Simulation summary

crystal; case; theory; remark; E_rem, lowest value among the sites found, any ligands sourced from the surface [eV]
Ge(111), with one H on each top Ge atom, after replacing 7.2 H per nm² by F; removal of one surface atom as GeF2(g), 1.25 nm² cell; RPBE//r²SCAN+rVV10; "not checked against measurements; an upper bound"; 1.30